{"compound": "β-gallium sesquioxide", "space_group": "C2/m, monoclinic", "system": "copper interstitial defect (Cu_{i}), +1 charge state, 1 × 10²⁰ defects per cm³, excluding phonon scattering by free carriers", "method": "HSE06 (partly with r2SCAN force constants) + T-matrix and Boltzmann transport", "remark": "the same calculation in r2SCAN missed its lab check on dopants that give free carriers; the defect's scattering is probably a little low; the longest shear waves are probably too slow", "mean phonon-defect scattering rate τ⁻¹ at a frequency of 1 THz [ns⁻¹]": 0.40}
{"compound": "4H-carborundum", "space_group": "P63mc, hexagonal", "system": "nickel substituting for silicon (NiSi), 4H, Si(h) site, charge state -1, 3 unpaired electrons, free-carrier scattering neglected, defect concentration 1×10²⁰ cm⁻³", "method": "PBEsol (partly with r2SCAN force constants) + T-matrix and Boltzmann transport", "remark": "the same calculation in r2SCAN missed its lab check on dopants that give free carriers; the defect's scattering is probably a little low; leaves out scattering by the defect's spin or reorientation; from a small supercell, whose images affect the defect strongly", "mean phonon-defect scattering rate τ⁻¹ at a frequency of 2 THz [ns⁻¹]": 0.20, "mean phonon-defect scattering rate τ⁻¹ at a frequency of 3 THz [ns⁻¹]": 1.5, "mean phonon-defect scattering rate τ⁻¹ at a frequency of 4 THz [ns⁻¹]": 9.6, "mean phonon-defect scattering rate τ⁻¹ at a frequency of 6 THz [ns⁻¹]": 280, "mean phonon-defect scattering rate τ⁻¹ at a frequency of 8 THz [ns⁻¹]": 86, "mean phonon-defect scattering rate τ⁻¹ at a frequency of 12 THz [ns⁻¹]": 90}
{"compound": "ZnInGaO4 (IGZO)", "space_group": "R3m, rhombohedral", "system": "iron substituting for gallium (FeGa), ordered configuration, charge state 0, spin S = 5/2, n_def = 1 × 10²⁰ cm⁻³", "method": "HSE06 (partly with r2SCAN force constants) + T-matrix and Boltzmann transport", "remark": "the same calculation in r2SCAN missed its lab check; leaves out scattering by the defect's spin or reorientation; the real, disordered material conducts heat much less well", "mean phonon-defect scattering rate τ⁻¹ at a frequency of 0.5 THz [ns⁻¹]": 0.00081, "mean phonon-defect scattering rate τ⁻¹ at a frequency of 1 THz [ns⁻¹]": 0.011, "mean phonon-defect scattering rate τ⁻¹ at a frequency of 1.5 THz [ns⁻¹]": 0.052, "mean phonon-defect scattering rate τ⁻¹ at a frequency of 2 THz [ns⁻¹]": 0.17, "mean phonon-defect scattering rate τ⁻¹ at a frequency of 3 THz [ns⁻¹]": 1.8, "mean phonon-defect scattering rate τ⁻¹ at a frequency of 4 THz [ns⁻¹]": 1.2}
{"compound": "wurtzite zinc monoxide", "system": "silicon substituting for zinc (SiZn), +2 charge state, 1 × 10²⁰ defects per cm³, excluding phonon scattering by free carriers", "method": "r2SCAN + T-matrix and Boltzmann transport", "remark": "this method missed its lab check on dopants that give free carriers; the defect's scattering is probably a little low", "mean phonon-defect scattering rate τ⁻¹ at a frequency of 1.5 THz [ns⁻¹]": 1.8, "mean phonon-defect scattering rate τ⁻¹ at a frequency of 2 THz [ns⁻¹]": 5.9, "mean phonon-defect scattering rate τ⁻¹ at a frequency of 3 THz [ns⁻¹]": 65, "mean phonon-defect scattering rate τ⁻¹ at a frequency of 4 THz [ns⁻¹]": 82}